Simulation summary

Calculations on AuSnBi [P-43m] (on the lattice of AgSnBi) with DFT (r2SCAN) (remark: doubtful) yield a DOS near E$_{F}$ (about ±0.4 eV) of 0.489 states/eV per atom.
With DFT (PBEsol), we obtain for Fe$_{2}$Co$_{9}$Pd [No. 156] (uniaxially strained by +2% along [0001]) a DOS near E$_{F}$ (about ±0.4 eV) of 1.057 states/eV per atom, a spin polarisation near the Fermi level of -47.01 %, a maximum local spin moment of 2.570 μB, a strain-induced change in total energy of 4.246 meV per atom and a uniaxial stress σ (positive in tension) of 6.263 GPa.
With DFT-LDA, we obtain for Ba$_{3}$RuFe$_{2}$O$_{9}$ [No. 164] a DOS near E$_{F}$ (about ±0.4 eV) of 0.480 states/eV per atom, a spin polarisation near the Fermi level of 22.08 % and a maximum local spin moment of 2.922 μB.
With DFT (PBEsol), we obtain for TaRuCoGa [No. 215] a DOS near E$_{F}$ (about ±0.4 eV) of 0.530 states/eV per atom, a spin polarisation near the Fermi level of 12.35 %, a maximum local spin moment of 0.653 μB and an energy relative to the F$\bar{4}$3m ordering of -40.56 meV per atom.